Computed values

[PBEsol] Mo15Sn2Se19 in R-3c, -1% biaxial strain in the (0001) plane (remark: without LO-TO splitting): highest Γ-point phonon frequency = 316 cm-1
[HSE06] W3Te4 in P63/m (remark: without LO-TO splitting): highest Γ-point phonon frequency = 211 cm-1
[PET-OMat-S (machine-learned potential)] trigonal CoAu3Al4 in P-3m1 (remark: without LO-TO splitting): highest Γ-point phonon frequency = 277 cm-1
[r2SCAN+D3(BJ)] monoclinic C5H4Br2OS2 in C2/c, at 2 GPa (remark: without LO-TO splitting): highest Γ-point phonon frequency = 3213 cm-1
[SevenNet-0 (machine-learned potential)] Sc4S in Cmce (remark: without LO-TO splitting): highest Γ-point phonon frequency = 290 cm-1
[PBEsol] monoclinic Ir4Rh2NiAl7 in C2/m (remark: without LO-TO splitting): highest Γ-point phonon frequency = 384 cm-1
[MACE-MPA-0 (machine-learned potential)] hexagonal Mn2Sn in P-62m (remark: without LO-TO splitting): highest Γ-point phonon frequency = 216 cm-1
[PBEsol] tetragonal Mg5CuNi2O8 in P4/mmm (remark: doubtful; without LO-TO splitting): highest Γ-point phonon frequency = 525 cm-1
[GFN1-xTB (tight binding)] monoclinic Ge3Si in P21/m, -1% biaxial strain in the (001) plane (remark: without LO-TO splitting): highest Γ-point phonon frequency = 435 cm-1
[HSE06+D3(BJ)] monoclinic C6H3F3 in C2/c, at 4.5 GPa (remark: without LO-TO splitting): highest Γ-point phonon frequency = 3320 cm-1
[PET-OMat-S (machine-learned potential)] tetragonal Ag7Pt2 in I4/mmm (remark: without LO-TO splitting): highest Γ-point phonon frequency = 169 cm-1
[PET-OMat-S (machine-learned potential)] tetragonal Pt8Ni in I4/mmm (remark: without LO-TO splitting): highest Γ-point phonon frequency = 173 cm-1